- orthorhombic Lu₃AlO₆ (No. 36), for T = 600 K: r²SCAN phononic part of the thermal conductivity 2.8 W/(m K), phonon thermal conductivity of the isotopically pure crystal 2.8 W/(m K), lattice thermal conductivity at a grain size of 100 nm 2.3 W/(m K), thermal diffusivity α (lattice only) 0.90 mm²/s, isochoric volumetric heat capacity 3.11 MJ/(m³ K), heat-capacity-weighted phonon–phonon linewidth in per cent of frequency 4.0
- triclinic PtScF₆ (No. 2): r2SCAN and HSE06 high-frequency relative permittivity 2.64, ionic part of the relative permittivity 4.18, refractive index 1.62, optical anisotropy Δn 0.089, sub-bandgap reflectance 0.057, electronic part of the polarisability (αel) 9.34 Å³ per formula unit
- triclinic Ag₂CuPO₄ (No. 1): r²SCAN highest polar LO phonon frequency 1096 1/cm
- orthorhombic AgHgSI (No. 51): r2SCAN and r2SCAN+rVV10 high-frequency relative permittivity 6.11, ionic part of the relative permittivity 6.03, refractive index 2.47, optical anisotropy Δn 0.140, sub-bandgap reflectance 0.180, electronic part of the polarisability (αel) 17.3 Å³ per formula unit
- gamma-InSe (No. 160), electrons: PBEsol on HSE06 bands with spin–orbit coupling (remark: The mobility isn't shown to be converged with the carriers' mesh of wavevectors) drift mobility μa along a at room temperature 990 cm² V⁻¹ s⁻¹, carrier drift mobility in the c direction at room temperature 1800 cm² V⁻¹ s⁻¹
- NaGaCr2O8 (C2/m): r²SCAN square root of the per-axis mean-square displacement (MSD) of Na at 298 K 0.141 Å, square root of the per-axis mean-square displacement (MSD) of Ga at 298 K 0.090 Å, square root of the per-axis mean-square displacement (MSD) of Cr at 298 K 0.088 Å, square root of the per-axis mean-square displacement (MSD) of O at 298 K 0.118 Å
- BaRhF5 (P212121), at 600 K: r²SCAN lattice thermal conductivity along the a axis 0.83 W/(m K), lattice thermal conductivity along [010] 0.84 W/(m K), lattice thermal conductivity along [001] 0.92 W/(m K)
- orthorhombic La₂CuTiS₅ (No. 36): r²SCAN maximum phonon wavenumber 369 1/cm, maximum ωLO(Γ) 369 1/cm, mean phonon frequency 194 1/cm, Debye temperature from the mean phonon frequency 372 K, maximum phonon gap width Δω_max 11 1/cm, zero-point energy (ZPE) 36.1 meV/atom
- cinnabar HgTe: r2SCAN+rVV10 and r2SCAN maximum thickness-shear-mode (TSM) coupling coefficient k² 16.1 %, maximum e31,f of a clamped film 1.26 C m⁻², maximum energy harvesting figure of merit 6.1 GPa
- tetragonal K₃MnH₅ (No. 140): r2SCAN and HSE06 strongest infrared line wavenumber 458 1/cm, integrated intensity of the strongest infrared absorption band 2680 km/mol, total IR intensity 9867 km/mol, highest polar LO phonon frequency 1459 1/cm
- orthorhombic CsAuS (No. 63), electrons: HSE06 with spin–orbit coupling S (900 K, doping 1e+18 cm⁻³) -583 uV/K, S (900 K, doping 1e+19 cm⁻³) -386 uV/K, S (900 K, doping 1e+20 cm⁻³) -198 uV/K, S (900 K, doping 1e+21 cm⁻³) -90 uV/K
- AuRhS2 (C2/c), at 600 K: r²SCAN lattice thermal conductivity along the a axis 4.3 W/(m K), lattice thermal conductivity along [010] 6.2 W/(m K), lattice thermal conductivity along [001] 5.9 W/(m K)
- monoclinic Al₃AsTe₃ (No. 8), electrons: r2SCAN with spin–orbit coupling (remark: The undoped crystal's own electrons and holes change the coefficient by 10 μV/K or more up to 10¹⁸ per cm³ at 900 K, and the second set's often at heavier doping and lower temperature too. Those values hang on the gap, and on giving electrons and holes the same relaxation time. r2SCAN usually makes a gap too narrow. HSE06 gives these bands a gap of 1.13 eV) S (300 K, doping 1e+18 cm⁻³) -470 uV/K, S (300 K, doping 1e+19 cm⁻³) -276 uV/K, S (300 K, doping 1e+20 cm⁻³) -113 uV/K, S (300 K, doping 1e+21 cm⁻³) -38 uV/K
- monoclinic Gd₂GeO₅ (No. 14): r2SCAN and HSE06 high-frequency relative permittivity 3.63, ionic part of the relative permittivity 10.8, refractive index 1.91, optical anisotropy Δn 0.031, sub-bandgap reflectance 0.097, electronic part of the polarisability (αel) 12.2 Å³ per formula unit; vs expt.: refractive index 1.941
- tetragonal KCdSb (No. 129), for T = 300 K: r2SCAN+rVV10 cubic anharmonic force as a percentage of the harmonic force at classical thermal displacements 26, four-phonon scattering as a percentage of all scattering of heat-carrying phonons 10, percent of lattice heat conduction due to interband phonon tunneling 6
- monoclinic LaCO (No. 12), holes: HSE06 with spin–orbit coupling S (900 K, doping 1e+18 cm⁻³) 793 uV/K, S (900 K, doping 1e+19 cm⁻³) 594 uV/K, S (900 K, doping 1e+20 cm⁻³) 397 uV/K, S (900 K, doping 1e+21 cm⁻³) 208 uV/K
- MgZn2WO6 (R3), at 300 K: r²SCAN cubic anharmonic force as a percentage of the harmonic force at classical thermal displacements 16, four-phonon scattering as a percentage of all scattering of heat-carrying phonons 17, percent of lattice heat conduction due to interband phonon tunneling 17
- YbPdGa2 (Cmcm): r²SCAN phonon contribution to the Helmholtz free energy (T = 50 K) 22 meV/atom, phonon contribution to the Helmholtz free energy (T = 100 K) 16 meV/atom, phonon contribution to the Helmholtz free energy (T = 200 K) -10 meV/atom, phonon contribution to the Helmholtz free energy (T = 298 K) -47 meV/atom, phonon contribution to the Helmholtz free energy (T = 600 K) -205 meV/atom, phonon contribution to the Helmholtz free energy (T = 1000 K) -475 meV/atom
- monoclinic Zn(IO₃)₂ (No. 4), electrons: HSE06 with spin–orbit coupling S (300 K, doping 1e+18 cm⁻³) -665 uV/K, S (300 K, doping 1e+19 cm⁻³) -467 uV/K, S (300 K, doping 1e+20 cm⁻³) -271 uV/K, S (300 K, doping 1e+21 cm⁻³) -90 uV/K
- Nb5Ni4P4 (I4/m): r²SCAN SC transition temperature (mu star = 0.10) 0.00 K, SC transition temperature (mu star = 0.16) 0.00 K
- monoclinic Ba₆O₅F (No. 12): r²SCAN phonon contribution to the Helmholtz free energy (T = 50 K) 29 meV/atom, phonon contribution to the Helmholtz free energy (T = 100 K) 24 meV/atom, phonon contribution to the Helmholtz free energy (T = 200 K) 4 meV/atom, phonon contribution to the Helmholtz free energy (T = 298 K) -28 meV/atom, phonon contribution to the Helmholtz free energy (T = 600 K) -168 meV/atom, phonon contribution to the Helmholtz free energy (T = 1000 K) -414 meV/atom
- monoclinic AgMg(SO₄)₂ (No. 14): r²SCAN energy above the convex hull 0.0 meV/atom, E_coh 4.35 eV per atom, density ρ 3.59 g/cc
- anatase (TiO₂), for T = 300 K: r²SCAN phononic part of the thermal conductivity 9.9 W/(m K), phonon thermal conductivity of the isotopically pure crystal 9.9 W/(m K), lattice thermal conductivity at a grain size of 100 nm 7.2 W/(m K), thermal diffusivity α (lattice only) 3.7 mm²/s, isochoric volumetric heat capacity 2.69 MJ/(m³ K), heat-capacity-weighted phonon–phonon linewidth in per cent of frequency 3.9; vs expt.: TiO2 (anatase, I41/amd): thermal conductivity 5.7 W/(m K) (300 nm polycrystalline sputtered film, through-thickness, electrical conductivity below 3 S/m, pulsed light heating thermoreflectance)
- monoclinic Sr₂Zn₃(PO₄)₂(TeO₃)₂ (No. 14), electrons: HSE06 with spin–orbit coupling (S²σ/τ)_max at room temperature 4.7 ×10¹⁰ W/(m K² s), (S²σ/τ)_max at T = 600 K 11 ×10¹⁰ W/(m K² s), (S²σ/τ)_max at T = 900 K 14 ×10¹⁰ W/(m K² s)
- tetragonal BaHg₂O₂Cl₂ (No. 127): r²SCAN highest polar LO phonon frequency 560 1/cm
- tetragonal KPdPS₄ (No. 136): r2SCAN+rVV10 and r2SCAN Froehlich coupling parameter of the electron polaron 1.55, electron polaron stabilization energy 42 meV, polaron effective mass m*p (electron) 1.0 mₑ, average ħω_LO 27 meV
- tetragonal Al₂GeS (No. 122): r²SCAN maximum longitudinal piezoelectric stress coefficient 0.22 C m⁻², max. longitudinal piezo coefficient d 2.2 pC/N, max. shear d coefficient 4.4 pC/N, abs(dh) 0.0 pC/N, highest longitudinal piezoelectric coefficient g 19.8 mV m/N, largest electromechanical coupling k_t² 0.3 %
- tetragonal Ta₂RuPtSn₂ (No. 122), for T = 300 K: r²SCAN frequency below which phonons contribute 50% of κL 55 1/cm, frequency below which phonons contribute 90% of κL 122 1/cm
- tetragonal ZrP₂S₆ (No. 84): r2SCAN with spin–orbit coupling thermopower of the undoped material at 900 K assuming DOS-proportional scattering -620 uV/K
- LiYP4O12 (C2/c): r²SCAN Li-projected mean phonon frequency 394 1/cm, Y-projected mean phonon frequency 175 1/cm, P-projected mean phonon frequency 645 1/cm, O-projected mean phonon frequency 535 1/cm
- orthorhombic MnGa₂TeO₈ (No. 65), for T = 300 K: r2SCAN+U intragrain lattice thermal conductivity along a for a grain size of 100 nm 15 W/(m K), intragranular κ_lat along the b axis (grain size 100 nm) 7.5 W/(m K), κL along c in a single 100 nm grain 17 W/(m K)
- pyrite-type SnO₂ (No. 205): r²SCAN mean on-site interatomic force constant (IFC) for Sn 371 N/m, mean on-site interatomic force constant (IFC) for O 235 N/m